First-principles data

* Ce2Co12Ge7 (space group P-6): DFT-r2SCAN shear modulus μ 52 GPa, Young's modulus E 139 GPa
* CrFeO6Y2 (space group P21/c, No. 14): r2SCAN+rVV10 shear modulus μ 97 GPa, Young's modulus E 252 GPa